Relaxed structures from a DFT study of interstitial Ge at the perfect screw dislocation in Ge (Fd-3m)

They can include metastable forms and reference structures, such as a clean host or a free molecule. Learned potentials proposed many of the starting structures, and made any amorphous part.

The defect in the dipole's cell (Ge577), relaxed in r2SCAN:
577
Lattice="21.2816 -19.7002 2.0054 20.7081 19.7002 -2.014 0 0 16.0607" pbc="T T T"
Ge 30.172 10.251 -1.009
Ge 27.836 9.482 -0.783
Ge 13.87 6.896 -0.657
Ge 13.877 9.352 -0.72
Ge 25.516 6.195 -0.565
Ge 16.193 10.199 -0.583
Ge 23.173 10.287 -0.572
Ge 25.486 13.596 -0.617
Ge 18.551 6.139 -0.491
Ge 20.864 6.985 -0.483
Ge 20.855 9.444 -0.526
Ge 16.195 12.658 -0.549
Ge 23.167 12.749 -0.517
Ge 18.507 13.505 -0.47
Ge 18.582 3.681 -0.346
Ge 18.486 15.964 -0.329
Ge 20.789 16.821 -0.31
Ge 20.724 19.276 -0.05
Ge 14.187 -0.475 0.047
Ge 16.443 0.38 -0.036
Ge 23.242 0.435 -0.048
Ge 40.837 0.405 -0.001
Ge 5.842 0.471 0.086
Ge 30.059 0.541 0.311
Ge 25.739 -3.671 0.418
Ge 14.114 -2.94 0.373
Ge 5.716 2.919 0.374
Ge 36.081 3.622 0.399
Ge 33.767 2.756 0.53
Ge 28.057 -2.831 0.571
Ge 8.049 3.667 0.631
Ge 11.827 -6.298 0.745
Ge 11.836 -3.878 0.667
Ge 8.047 6.146 0.735
Ge 30.472 -6.989 0.884
Ge 31.351 6.969 0.869
Ge 31.358 9.431 0.946
Ge 30.466 -9.452 0.958
Ge 10.364 9.41 1.018
Ge 9.473 -6.988 1.081
Ge 10.362 6.945 1.095
Ge 32.808 -6.244 1.24
Ge 28.996 6.274 1.194
Ge 32.824 -3.795 1.34
Ge 28.986 3.85 1.253
Ge 12.705 10.167 1.25
Ge 26.667 10.309 1.266
Ge 26.671 12.771 1.337
Ge 7.065 -2.775 1.437
Ge 12.753 2.798 1.406
Ge 15.052 6.106 1.403
Ge 24.347 7.016 1.45
Ge 17.364 9.399 1.444
Ge 24.347 9.476 1.417
Ge 22.033 6.172 1.533
Ge 17.372 6.941 1.493
Ge 19.681 10.243 1.485
Ge 19.671 12.701 1.533
Ge 15.025 13.464 1.452
Ge 21.985 13.546 1.518
Ge 4.75 -3.638 1.558
Ge 35.131 -2.955 1.597
Ge 26.707 2.915 1.582
Ge 15.071 3.644 1.553
Ge 10.755 -0.568 1.673
Ge 19.751 2.858 1.7
Ge 22.054 3.713 1.672
Ge 21.954 16.003 1.667
Ge 35.094 -0.5 1.91
Ge 26.636 0.451 1.929
Ge 17.521 -0.456 2.039
Ge 24.372 -0.399 2
Ge 2.297 0.438 1.99
Ge 12.972 0.369 1.964
Ge 19.814 0.404 1.987
Ge 37.38 0.37 1.995
Ge 6.978 -0.34 2.116
Ge 20.049 -16.84 2.272
Ge 22.353 -15.984 2.296
Ge 22.231 -3.701 2.308
Ge 17.589 -2.912 2.281
Ge 22.325 -13.526 2.433
Ge 19.954 -7.003 2.441
Ge 15.283 -3.758 2.384
Ge 24.535 -2.845 2.354
Ge 37.274 2.82 2.35
Ge 4.548 3.74 2.389
Ge 17.66 -12.766 2.476
Ge 24.638 -12.686 2.511
Ge 17.649 -10.305 2.528
Ge 24.635 -10.226 2.546
Ge 19.967 -9.462 2.485
Ge 15.299 -6.215 2.523
Ge 22.268 -6.158 2.452
Ge 15.341 -13.61 2.567
Ge 26.956 -6.927 2.624
Ge 10.626 -2.894 2.612
Ge 12.985 -9.499 2.732
Ge 26.952 -9.384 2.688
Ge 12.987 -7.049 2.74
Ge 29.31 -3.663 2.694
Ge 32.558 3.649 2.654
Ge 29.294 -6.135 2.818
Ge 9.202 3.006 2.765
Ge 32.548 6.117 2.798
Ge 30.085 0.609 2.904
Ge 9.106 0.596 3.049
Ge 30.175 10.27 3.009
Ge 8.299 -6.128 3.159
Ge 30.202 3.02 3.174
Ge 11.551 6.112 3.176
Ge 27.823 7.062 3.239
Ge 27.835 9.508 3.247
Ge 33.999 -7.089 3.255
Ge 8.316 -3.654 3.281
Ge 31.648 -2.962 3.305
Ge 11.554 3.641 3.318
Ge 13.869 9.393 3.314
Ge 25.517 6.205 3.45
Ge 13.875 6.928 3.373
Ge 16.194 10.209 3.439
Ge 23.172 10.279 3.444
Ge 25.485 13.577 3.394
Ge 18.545 6.131 3.527
Ge 20.861 6.977 3.534
Ge 20.855 9.436 3.49
Ge 16.187 12.667 3.475
Ge 23.166 12.738 3.497
Ge 36.296 -3.782 3.596
Ge 3.549 -2.838 3.632
Ge 16.262 2.817 3.62
Ge 25.526 3.746 3.576
Ge 18.501 13.514 3.551
Ge 38.597 -2.919 3.703
Ge 23.223 2.896 3.698
Ge 18.573 3.671 3.671
Ge 18.474 15.974 3.694
Ge 20.78 16.826 3.713
Ge 27.974 -0.337 3.887
Ge 38.558 -0.461 3.962
Ge 3.384 -0.394 3.987
Ge 20.986 -0.423 4.016
Ge 16.302 0.371 3.995
Ge 23.261 0.441 3.979
Ge 34.042 0.364 3.999
Ge 40.853 0.399 4.005
Ge 20.708 19.279 4
Ge 31.835 -0.617 4.053
Ge 13.985 -0.49 4.102
Ge 5.641 0.459 4.067
Ge 23.526 -16.809 4.277
Ge 18.875 -16.027 4.317
Ge 18.761 -3.733 4.305
Ge 21.065 -2.877 4.282
Ge 18.789 -6.191 4.441
Ge 25.747 -3.639 4.423
Ge 14.112 -2.939 4.389
Ge 5.716 2.923 4.392
Ge 36.084 3.644 4.421
Ge 18.84 -13.567 4.461
Ge 25.809 -13.503 4.522
Ge 21.155 -12.719 4.452
Ge 21.144 -10.259 4.495
Ge 23.463 -9.416 4.538
Ge 16.475 -7.03 4.518
Ge 23.455 -6.954 4.486
Ge 28.066 -2.775 4.543
Ge 14.171 -12.786 4.621
Ge 16.482 -9.489 4.551
Ge 25.775 -6.107 4.583
Ge 11.779 -3.688 4.644
Ge 33.771 2.793 4.552
Ge 28.13 -12.689 4.697
Ge 14.167 -10.331 4.69
Ge 28.13 -10.232 4.712
Ge 11.782 -6.166 4.746
Ge 7.994 3.86 4.687
Ge 8.004 6.281 4.766
Ge 30.467 -6.991 4.897
Ge 31.357 6.964 4.871
Ge 30.459 -9.451 4.968
Ge 10.365 9.434 5.033
Ge 31.359 9.427 4.954
Ge 9.467 -6.966 5.106
Ge 10.358 6.971 5.104
Ge 32.822 -6.305 5.228
Ge 28.994 3.788 5.22
Ge 29.015 6.231 5.189
Ge 32.829 -3.887 5.306
Ge 12.691 10.224 5.291
Ge 26.661 10.31 5.295
Ge 7.077 -2.816 5.42
Ge 15.052 6.087 5.417
Ge 24.345 9.472 5.436
Ge 26.66 12.767 5.365
Ge 12.764 2.758 5.454
Ge 22.034 6.171 5.55
Ge 17.371 6.936 5.512
Ge 24.348 7.013 5.468
Ge 17.366 9.398 5.461
Ge 19.684 10.241 5.5
Ge 19.677 12.702 5.544
Ge 15.016 13.486 5.475
Ge 21.993 13.549 5.532
Ge 4.759 -3.663 5.565
Ge 35.113 -2.958 5.591
Ge 26.704 2.928 5.581
Ge 15.081 3.621 5.574
Ge 9.074 0.55 5.691
Ge 19.752 2.858 5.713
Ge 22.057 3.713 5.686
Ge 21.964 16.009 5.677
Ge 26.781 0.473 5.885
Ge 17.535 -0.458 6.004
Ge 35.155 -0.511 5.976
Ge 6.859 -0.388 5.98
Ge 24.474 -0.382 5.99
Ge 19.819 0.402 5.974
Ge 37.421 0.359 6.018
Ge 12.851 0.324 6.131
Ge 2.297 0.437 6.061
Ge 20.054 -16.847 6.286
Ge 22.358 -15.995 6.309
Ge 22.249 -3.688 6.324
Ge 17.587 -2.912 6.286
Ge 22.33 -13.535 6.448
Ge 15.283 -3.76 6.402
Ge 24.56 -2.829 6.373
Ge 37.283 2.807 6.355
Ge 4.545 3.742 6.402
Ge 17.664 -12.755 6.493
Ge 24.644 -12.691 6.527
Ge 17.654 -10.295 6.544
Ge 19.972 -9.453 6.503
Ge 19.962 -6.994 6.46
Ge 15.302 -6.217 6.529
Ge 22.278 -6.147 6.469
Ge 15.347 -13.595 6.591
Ge 24.635 -10.232 6.561
Ge 26.951 -6.95 6.63
Ge 31.658 -0.615 6.566
Ge 9.204 2.874 6.632
Ge 12.982 -9.492 6.714
Ge 26.96 -9.416 6.696
Ge 12.98 -7.034 6.702
Ge 29.267 -3.664 6.671
Ge 32.537 3.656 6.676
Ge 29.274 -6.134 6.826
Ge 10.628 -3.022 6.778
Ge 32.536 6.126 6.815
Ge 30.174 10.251 7.022
Ge 10.724 -0.613 7.066
Ge 8.279 -6.128 7.186
Ge 31.6 -2.973 7.191
Ge 30.172 3.022 7.181
Ge 11.53 6.11 7.18
Ge 27.839 7.023 7.248
Ge 33.969 -7.012 7.314
Ge 8.277 -3.658 7.33
Ge 11.513 3.636 7.3
Ge 13.872 9.367 7.309
Ge 27.841 9.475 7.256
Ge 13.868 6.906 7.373
Ge 25.49 13.589 7.421
Ge 18.556 6.137 7.543
Ge 25.523 6.196 7.464
Ge 20.86 9.441 7.508
Ge 16.19 10.209 7.45
Ge 23.178 10.284 7.462
Ge 16.187 12.671 7.486
Ge 23.17 12.746 7.515
Ge 36.273 -3.759 7.608
Ge 3.569 -2.841 7.638
Ge 16.282 2.822 7.646
Ge 25.537 3.739 7.596
Ge 20.87 6.982 7.551
Ge 18.503 13.509 7.561
Ge 38.579 -2.909 7.727
Ge 29.984 0.664 7.704
Ge 23.229 2.892 7.711
Ge 18.587 3.679 7.689
Ge 18.477 15.968 7.699
Ge 20.783 16.823 7.72
Ge 33.71 0.293 7.922
Ge 38.528 -0.454 8.012
Ge 3.527 -0.392 8.011
Ge 20.98 -0.421 8.018
Ge 27.838 -0.391 7.995
Ge 16.447 0.377 7.999
Ge 23.282 0.435 7.965
Ge 40.812 0.404 8.037
Ge 20.719 19.278 7.977
Ge 14.189 -0.476 8.08
Ge 5.844 0.472 8.117
Ge 23.52 -16.805 8.304
Ge 18.877 -16.027 8.328
Ge 18.758 -3.726 8.316
Ge 21.064 -2.875 8.293
Ge 25.761 -3.65 8.444
Ge 14.115 -2.94 8.405
Ge 5.718 2.921 8.405
Ge 36.07 3.619 8.413
Ge 18.841 -13.568 8.472
Ge 25.814 -13.499 8.547
Ge 21.156 -12.721 8.463
Ge 21.146 -10.261 8.508
Ge 16.468 -7.028 8.534
Ge 23.456 -6.956 8.501
Ge 18.783 -6.185 8.455
Ge 14.158 -12.767 8.636
Ge 16.477 -9.487 8.567
Ge 23.464 -9.417 8.552
Ge 25.778 -6.116 8.596
Ge 28.089 -2.811 8.59
Ge 33.74 2.756 8.555
Ge 14.151 -10.301 8.701
Ge 11.836 -3.878 8.698
Ge 8.05 3.672 8.661
Ge 28.127 -12.66 8.764
Ge 28.13 -10.204 8.758
Ge 11.827 -6.297 8.776
Ge 8.049 6.152 8.764
Ge 30.464 -6.952 8.909
Ge 31.355 6.962 8.9
Ge 30.466 -9.426 8.987
Ge 10.362 9.425 9.042
Ge 31.358 9.424 8.975
Ge 9.473 -6.988 9.112
Ge 10.363 6.956 9.122
Ge 29.012 6.228 9.231
Ge 32.765 -6.106 9.261
Ge 29.01 3.787 9.277
Ge 12.695 10.21 9.262
Ge 26.678 10.29 9.31
Ge 32.745 -3.596 9.379
Ge 12.754 2.797 9.436
Ge 15.053 6.104 9.427
Ge 26.676 12.758 9.375
Ge 7.067 -2.776 9.468
Ge 17.372 6.942 9.522
Ge 24.357 7.01 9.484
Ge 17.364 9.402 9.472
Ge 24.352 9.47 9.451
Ge 19.681 10.243 9.514
Ge 15.011 13.497 9.477
Ge 21.985 13.545 9.547
Ge 4.753 -3.643 9.592
Ge 35.104 -2.911 9.615
Ge 31.482 0.548 9.591
Ge 26.712 2.921 9.608
Ge 15.072 3.643 9.58
Ge 22.041 6.167 9.566
Ge 19.672 12.701 9.559
Ge 10.756 -0.57 9.706
Ge 19.761 2.855 9.732
Ge 22.067 3.708 9.704
Ge 21.954 16.003 9.693
Ge 34.981 -0.462 9.933
Ge 24.408 -0.397 10.026
Ge 2.293 0.439 10.019
Ge 12.972 0.369 9.995
Ge 19.835 0.402 10.015
Ge 37.308 0.375 10.031
Ge 26.679 0.464 9.951
Ge 17.536 -0.457 10.069
Ge 6.98 -0.341 10.146
Ge 20.043 -16.84 10.307
Ge 22.349 -15.984 10.328
Ge 22.238 -3.698 10.337
Ge 17.594 -2.913 10.309
Ge 15.286 -3.758 10.414
Ge 24.547 -2.846 10.385
Ge 37.256 2.825 10.377
Ge 4.546 3.741 10.418
Ge 22.324 -13.525 10.464
Ge 17.657 -12.769 10.505
Ge 24.639 -12.683 10.542
Ge 19.966 -9.462 10.515
Ge 19.955 -7.002 10.47
Ge 22.271 -6.157 10.482
Ge 15.335 -13.612 10.593
Ge 17.648 -10.306 10.557
Ge 24.637 -10.221 10.577
Ge 15.3 -6.215 10.553
Ge 10.626 -2.895 10.645
Ge 26.955 -9.373 10.719
Ge 26.96 -6.912 10.657
Ge 29.326 -3.623 10.747
Ge 32.551 3.628 10.693
Ge 12.985 -9.502 10.762
Ge 12.988 -7.051 10.77
Ge 9.203 3.007 10.794
Ge 32.542 6.105 10.832
Ge 29.299 -6.107 10.856
Ge 30.178 10.258 11.043
Ge 9.107 0.596 11.079
Ge 8.301 -6.132 11.192
Ge 30.204 2.951 11.236
Ge 11.551 6.115 11.2
Ge 33.976 -7.03 11.258
Ge 8.317 -3.657 11.313
Ge 11.553 3.644 11.345
Ge 27.848 7.004 11.293
Ge 13.867 9.397 11.319
Ge 27.848 9.468 11.289
Ge 13.874 6.932 11.388
Ge 25.485 13.577 11.422
Ge 31.615 -2.813 11.472
Ge 30.006 0.486 11.506
Ge 25.524 6.196 11.487
Ge 20.855 9.435 11.518
Ge 16.191 10.217 11.46
Ge 23.172 10.277 11.473
Ge 16.183 12.677 11.493
Ge 23.166 12.737 11.525
Ge 36.275 -3.741 11.624
Ge 16.263 2.816 11.647
Ge 25.543 3.737 11.617
Ge 18.546 6.129 11.554
Ge 20.862 6.975 11.561
Ge 18.499 13.517 11.574
Ge 38.588 -2.908 11.728
Ge 3.549 -2.838 11.66
Ge 23.236 2.891 11.734
Ge 18.575 3.669 11.698
Ge 18.476 15.976 11.713
Ge 20.782 16.826 11.736
Ge 38.544 -0.451 11.977
Ge 3.385 -0.394 12.013
Ge 21.005 -0.424 12.048
Ge 27.818 -0.41 12.01
Ge 16.306 0.369 12.02
Ge 23.289 0.436 12.015
Ge 40.845 0.404 12.026
Ge 20.712 19.28 12.016
Ge 13.988 -0.492 12.13
Ge 33.908 0.368 12.086
Ge 5.642 0.458 12.094
Ge 23.524 -16.808 12.307
Ge 18.86 -16.027 12.347
Ge 18.762 -3.734 12.334
Ge 21.068 -2.879 12.311
Ge 14.112 -2.941 12.419
Ge 5.715 2.921 12.421
Ge 18.834 -13.569 12.491
Ge 21.15 -12.723 12.482
Ge 21.139 -10.264 12.525
Ge 16.475 -7.033 12.548
Ge 23.445 -6.965 12.518
Ge 18.789 -6.192 12.471
Ge 25.722 -3.665 12.469
Ge 36.07 3.642 12.454
Ge 25.81 -13.502 12.552
Ge 16.479 -9.493 12.581
Ge 23.457 -9.424 12.569
Ge 25.763 -6.127 12.62
Ge 28.041 -2.835 12.611
Ge 33.752 2.796 12.612
Ge 14.166 -12.794 12.651
Ge 28.131 -12.686 12.727
Ge 14.164 -10.338 12.719
Ge 28.132 -10.228 12.742
Ge 11.78 -3.692 12.674
Ge 31.753 -0.578 12.734
Ge 7.994 3.858 12.716
Ge 11.782 -6.172 12.777
Ge 8.003 6.278 12.795
Ge 30.474 -6.984 12.928
Ge 31.354 6.943 12.91
Ge 30.461 -9.446 12.999
Ge 31.356 9.411 12.99
Ge 9.468 -6.974 13.138
Ge 10.358 6.965 13.131
Ge 10.368 9.425 13.06
Ge 32.83 -6.301 13.269
Ge 29.033 6.151 13.26
Ge 12.704 10.191 13.31
Ge 26.661 10.308 13.317
Ge 32.844 -3.882 13.361
Ge 7.076 -2.818 13.449
Ge 29.034 3.67 13.368
Ge 15.049 6.09 13.438
Ge 26.659 12.766 13.391
Ge 12.763 2.759 13.481
Ge 17.368 6.936 13.535
Ge 24.347 7.01 13.498
Ge 17.363 9.398 13.482
Ge 24.344 9.47 13.465
Ge 19.681 10.243 13.525
Ge 15.024 13.48 13.503
Ge 4.758 -3.662 13.593
Ge 35.118 -2.933 13.649
Ge 26.702 2.91 13.638
Ge 15.078 3.623 13.597
Ge 22.032 6.17 13.579
Ge 19.675 12.703 13.569
Ge 21.991 13.55 13.558
Ge 9.073 0.55 13.719
Ge 19.751 2.857 13.742
Ge 22.057 3.712 13.716
Ge 21.964 16.01 13.704
Ge 17.535 -0.459 14.031
Ge 35.19 -0.467 13.975
Ge 6.858 -0.389 14.009
Ge 19.818 0.401 13.999
Ge 37.451 0.376 14.048
Ge 26.737 0.462 13.999
Ge 24.444 -0.397 14.067
Ge 2.3 0.438 14.084
Ge 12.851 0.324 14.157
Ge 20.047 -16.843 14.313
Ge 22.353 -15.994 14.337
Ge 17.585 -2.913 14.315
Ge 15.281 -3.764 14.432
Ge 22.234 -3.697 14.36
Ge 24.541 -2.845 14.415
Ge 37.282 2.82 14.389
Ge 4.544 3.739 14.431
Ge 22.328 -13.535 14.477
Ge 17.658 -12.758 14.524
Ge 19.967 -9.458 14.533
Ge 19.955 -7 14.491
Ge 22.269 -6.155 14.502
Ge 15.34 -13.599 14.624
Ge 24.643 -12.694 14.557
Ge 17.649 -10.299 14.575
Ge 24.633 -10.237 14.591
Ge 15.3 -6.222 14.56
Ge 12.979 -9.503 14.747
Ge 26.959 -9.425 14.728
Ge 12.979 -7.042 14.734
Ge 26.95 -6.96 14.666
Ge 29.279 -3.688 14.745
Ge 9.203 2.873 14.661
Ge 32.515 3.625 14.737
Ge 10.627 -3.023 14.807
Ge 29.278 -6.154 14.866
Ge 32.525 6.103 14.856
Ge 10.724 -0.614 15.092
Ge 8.279 -6.129 15.215
Ge 31.811 -0.692 15.233
Ge 11.53 6.106 15.21
Ge 33.994 -7.061 15.328
Ge 31.645 -3.103 15.328
Ge 11.513 3.633 15.329
Ge 27.828 7.03 15.269
Ge 8.277 -3.659 15.36
Ge 30.202 2.85 15.377
Ge 36.296 -3.762 15.639
Ge 25.529 3.738 15.639
Ge 3.568 -2.838 15.664
Ge 16.277 2.826 15.673
Ge 23.22 2.891 15.745
Ge 38.599 -2.914 15.754
Ge 38.564 -0.46 16.03
Ge 3.524 -0.391 16.038
Ge 33.93 0.313 15.994
Ge 20.952 -0.425 16.055
Ge 27.844 -0.404 16.076
Ge 23.519 -16.805 16.331
Ge 18.749 -3.73 16.348
Ge 21.052 -2.879 16.327
Ge 18.877 -16.021 16.359
Ge 18.843 -13.565 16.503
Ge 21.156 -12.722 16.493
Ge 21.143 -10.264 16.538
Ge 23.448 -6.965 16.533
Ge 18.777 -6.19 16.487
Ge 25.812 -13.504 16.577
Ge 16.472 -9.494 16.599
Ge 23.46 -9.424 16.582
Ge 16.463 -7.034 16.566
Ge 25.768 -6.132 16.629
Ge 14.15 -12.781 16.672
Ge 14.146 -10.312 16.734
Ge 28.125 -12.671 16.795
Ge 28.128 -10.219 16.79
